Simulation summary

We ran HSE06-D3(BJ)//r2SCAN+rVV10 on the etch step (*Ge)2(*GeH)GeI + HI(g) → (*Ge)2GeI2 + *GeH2 (HI breaking the Ge-Ge dimer bond) on H/Ge(100)-(2×1) with H-Ge-Ge-H dimers (1.28 nm² cell) (remark: its k-points omit Γ, so the gap may be too wide) and found that its calculated HOMO–LUMO gap of the thin slab before the step, including surface states is 1.75 eV, its highest occupied level of the slab relative to the vacuum level before reaction is -5.39 eV, its lowest unoccupied level of the slab relative to the vacuum level before reaction is -3.64 eV, its calculated HOMO–LUMO gap of the thin slab after the step (including surface states, any gaseous product removed) is 1.85 eV, its top of the slab's occupied states relative to vacuum at the end of the step, with any evolved gas removed is -5.37 eV and its position of the slab's lowest empty electronic level after the step and loss of any gaseous product (vacuum level set to zero) is -3.52 eV. When the etch step *GaCl + Cl2(g) → *GaCl-Cl + Cl (on 1 P), where Cl is shared with Ga (Cl2 splitting its Cl-Cl bond; once the site has reacted with 1 Cl2) on clean GaP(110) (1.25 nm² cell) is calculated with HSE06-D3(BJ)//r2SCAN+rVV10 (remark: its k-points omit Γ, so the gap may be too wide), the calculated HOMO–LUMO gap of the thin slab before the step, including surface states is 2.27 eV, the highest occupied level of the slab relative to the vacuum level before reaction is -6.45 eV, the lowest unoccupied level of the slab relative to the vacuum level before reaction is -4.17 eV and the calculated bandgap of the thin slab with surface states in the adsorbed-product configuration is 2.24 eV. When the etch step (*O)2SiF2 + H2O(g) → (*O)SiF2(OH) + *OH (H2O breaking the Si-O back bond; once the site has reacted with 1 HF) on α-quartz SiO₂(101̄0) with 7.6 vicinal silanols per 100 Å² (1.31 nm² cell) is calculated with r2SCAN+rVV10, the calculated HOMO–LUMO gap of the thin slab before the step, including surface states is 6.20 eV, the calculated energy gap E_g of the thin slab with its surface states at the transition state is 6.19 eV and the calculated bandgap of the thin slab with surface states in the adsorbed-product configuration is 6.18 eV. When the etch step (*Si)GeH3 → *SiH + GeH2(g) (GeH2 leaving; once the site has reacted with 2 H2) on Si0.5Ge0.5(100)-(2×1), with one H on each dimer atom (at the Ge that starts bonded to H at 1.53, H at 1.53, H at 1.54 and Si at 2.40 Å, whose 1.53 Å bond breaks, whose 2.40 Å bond breaks, 1.22 nm² cell) is calculated with HSE06-D3(BJ)//r2SCAN+rVV10 (remark: its k-points omit Γ, so the gap may be too wide; one random arrangement of the alloy; the saddle covers only part of the step), the calculated energy gap E_g of the thin slab with its surface states at the transition state is 2.22 eV. We ran HSE06-D3(BJ)//r2SCAN+rVV10 on the etch step (*N)(*O)2Si(NH2) + HF(g) → (*N)(*O)2SiF + NH3(g) (HF replacing NH2) on a-Si₂N₂O with coverages of 1.7 nm⁻² for NH₂, 3.4 nm⁻² for OH and 3.4 nm⁻² for NH (at the Si that starts bonded to O at 1.63, O at 1.64, N at 1.71 and N at 1.72 Å, whose 1.71 Å bond breaks, 1.18 nm² cell) (remark: one patch of a glass that a learned potential made; one site of one small amorphous model; the surface is metastable, as it has a lower form) and found that its calculated HOMO–LUMO gap of the thin slab before the step, including surface states is 5.19 eV, its highest occupied level of the slab relative to the vacuum level before reaction is -6.25 eV, its lowest unoccupied level of the slab relative to the vacuum level before reaction is -1.06 eV and its calculated energy gap E_g of the thin slab with its surface states at the transition state is 4.94 eV. When the reaction N2H4(g) + H* → N2H3* + H2(g) (exchange with a surface group; the molecule's H atom bonds to the surface group's H atom, and the rest of the molecule stays on the surface) at a surface Al atom on otherwise clean AlN(112̄0) surface (1.07 nm² cell) is calculated with HSE06-D3(BJ)//r2SCAN+rVV10 (remark: its k-points omit Γ, so the gap may be too wide), the calculated HOMO–LUMO gap of the thin slab before reaction (including surface states) is 4.17 eV, the highest occupied level of the slab relative to the vacuum level before the reaction is -6.23 eV, the slab LUMO energy relative to vacuum before the reaction step is -2.06 eV, the calculated post-reaction bandgap of the thin slab with surface states included and any volatile product desorbed is 4.50 eV, the top of the slab's occupied states referenced to vacuum after the step once any gaseous product has left is -6.02 eV and the slab ε_LUMO referenced to the vacuum level (after the step, any evolved gas removed) is -1.53 eV. We ran HSE06-D3(BJ)//r2SCAN+rVV10 on the reaction Zn(C2H5)2(g) → ZnC2H5* + C2H5* (dissociative adsorption; ZnC2H5 goes to the As atom and C2H5 to the Al atom) at two bonded surface atoms (bare Al and bare As) on clean AlAs(110) (1.36 nm² cell) (remark: its k-points omit Γ, so the gap may be too wide) and found that its calculated HOMO–LUMO gap of the thin slab before reaction (including surface states) is 2.20 eV, its highest occupied level of the slab relative to the vacuum level before the reaction is -6.00 eV, its slab LUMO energy relative to vacuum before the reaction step is -3.80 eV and its calculated post-reaction bandgap of the thin slab with surface states included and the products still adsorbed is 2.23 eV. We ran HSE06-D3(BJ)//r2SCAN+rVV10 on the etch step (*N)2SiCl2 + HCl(g) → (*N)SiCl3 + *NH (HCl breaking the Si-N back bond; once the site has reacted with 1 HCl; the site also has a dative bond to *NH2) on β-Si₃N₄(0001) at surface densities of 6.0 Cl nm⁻² and 6.0 NH nm⁻² (1.50 nm² cell) (remark: one edge is a state of the slab's back; other bonds change too; the saddle covers only a later part of the step) and found that its calculated energy gap E_g of the thin slab with its surface states at the transition state is 4.93 eV. When the reaction NH2* + HCOOH → O2CH* + NH3 (surface group's replacement) on (NH₂ + H)/GaN(101̄0) at a coverage of one NH₂ on each surface Ga and one H on each surface N (0.99 nm² cell) is calculated with HSE06-D3(BJ)//r2SCAN+rVV10, the calculated HOMO–LUMO gap of the thin slab before reaction (including surface states) is 3.57 eV, the highest occupied level of the slab relative to the vacuum level before the reaction is -5.72 eV, the slab LUMO energy relative to vacuum before the reaction step is -2.15 eV, the calculated post-reaction bandgap of the thin slab with surface states included and any volatile product desorbed is 3.59 eV, the top of the slab's occupied states referenced to vacuum after the step once any gaseous product has left is -6.14 eV and the slab ε_LUMO referenced to the vacuum level (after the step, any evolved gas removed) is -2.55 eV. When the reaction O-H* + AlCl3 → O-AlCl2* + HCl (first ligand exchange) on hydroxylated monoclinic HfO2(-111), with 2.3 terminal OH, 2.3 bridging OH and 2.3 H2O per nm² (1.31 nm² cell) is calculated with r2SCAN+rVV10, the calculated HOMO–LUMO gap of the thin slab before reaction (including surface states) is 4.82 eV. We ran HSE06-D3(BJ)//r2SCAN+rVV10 on the etch step Cl2(g) → Cl (on a further Si and a further Si) + Cl (on the site's own Si), with the surface's Si-Si parted (the first reaction of Cl2 near the Si-Si back bond of (*Si)2SiF2; once the site has reacted with 1 F2) on Si(100)-(2×1), with one F on each dimer atom (1.18 nm² cell) (remark: its k-points omit Γ, so the gap may be too wide) and found that its calculated HOMO–LUMO gap of the thin slab before the step, including surface states is 1.91 eV, its highest occupied level of the slab relative to the vacuum level before reaction is -7.13 eV, its lowest unoccupied level of the slab relative to the vacuum level before reaction is -5.22 eV, its calculated energy gap E_g of the thin slab with its surface states at the transition state is 1.73 eV and its calculated bandgap of the thin slab with surface states in the adsorbed-product configuration is 1.50 eV. When the reaction O-H* + WCl6 → O-WCl5* + HCl (first ligand exchange) on hydroxylated α-Al2O3(0001), with 15.3 bridging OH per nm² (1.37 nm² cell) is calculated with HSE06-D3(BJ)//r2SCAN+rVV10 (remark: the saddle covers only a later part of the step), the calculated band gap E_g of the thin slab with surface states at the transition-state geometry is 2.51 eV. When a neutral Mg atom on Al's site in pristine (112̄0) facet of AlN (1.07 nm² cell) is calculated with HSE06-D3(BJ)//r2SCAN+rVV10 (remark: its electronic state is in doubt; its k-points omit Γ, so the gap may be too wide), the calculated gap of the thin slab with its surface states (with Mg in the fourth atomic layer) is 0.54 eV, the highest occupied level of the slab (with Mg in the fourth atomic layer, relative to vacuum) is -5.83 eV, the lowest unoccupied level of the slab (with Mg in the fourth atomic layer, relative to vacuum) is -5.29 eV, the calculated gap of the thin slab with its surface states (with Mg in the fifth atomic layer) is 0.36 eV, the highest occupied level of the slab (with Mg in the fifth atomic layer, relative to vacuum) is -6.58 eV and the lowest unoccupied level of the slab (with Mg in the fifth atomic layer, relative to vacuum) is -6.21 eV. When the reaction OH* + EtSH → SEt* + H2O (surface group's replacement) on a-InGaZnO₄ surface with an areal OH density of 6.9 × 10¹⁴ cm⁻² (1.16 nm² cell) is calculated with r2SCAN+rVV10 (remark: one patch of a glass that a learned potential made), the calculated HOMO–LUMO gap of the thin slab before reaction (including surface states) is 1.87 eV and the calculated band gap E_g of the thin slab with surface states at the transition-state geometry is 1.90 eV. We ran HSE06-D3(BJ)//r2SCAN+rVV10 on the reaction O-H* + SiH3(NiPr2) → O-SiH3* + HNiPr2 (first ligand exchange) on β-Ga₂O₃(010) carrying OH groups at 5.8 per nm² terminal and 5.8 per nm² bridging (1.37 nm² cell) and found that its calculated HOMO–LUMO gap of the thin slab before reaction (including surface states) is 4.62 eV, its highest occupied level of the slab relative to the vacuum level before the reaction is -7.79 eV and its slab LUMO energy relative to vacuum before the reaction step is -3.17 eV. We ran HSE06-D3(BJ)//r2SCAN+rVV10 on the reaction Cl(g) + H* → HCl(g) (abstraction by a radical) at a surface Si atom on H-covered Si(111) (1.15 nm² cell) (remark: its k-points omit Γ, so the gap may be too wide; other bonds change too) and found that its calculated post-reaction bandgap of the thin slab with surface states included and any volatile product desorbed is 1.44 eV, its top of the slab's occupied states referenced to vacuum after the step once any gaseous product has left is -5.24 eV and its slab ε_LUMO referenced to the vacuum level (after the step, any evolved gas removed) is -3.80 eV. We ran HSE06-D3(BJ)//r2SCAN+rVV10 on the etch step SF4(g) → F (on 2 Zn) + SF3 (on 1 O) (SF4 breaking its S-F bond) on bare (101̄0) surface of wurtzite ZnO (1.34 nm² cell) and found that its calculated HOMO–LUMO gap of the thin slab before the step, including surface states is 2.51 eV, its highest occupied level of the slab relative to the vacuum level before reaction is -6.72 eV, its lowest unoccupied level of the slab relative to the vacuum level before reaction is -4.22 eV and its calculated bandgap of the thin slab with surface states in the adsorbed-product configuration is 2.55 eV. When the etch step *YBr + HBr(g) → *YBr-Br + H (on 1 O) (HBr splitting its H-Br bond; once the site has reacted with 1 HBr) on bare bixbyite Y2O3(111) (1.94 nm² cell) is calculated with HSE06-D3(BJ)//r2SCAN+rVV10, the calculated HOMO–LUMO gap of the thin slab before the step, including surface states is 4.38 eV, the highest occupied level of the slab relative to the vacuum level before reaction is -6.49 eV, the lowest unoccupied level of the slab relative to the vacuum level before reaction is -2.11 eV and the calculated bandgap of the thin slab with surface states in the adsorbed-product configuration is 3.83 eV.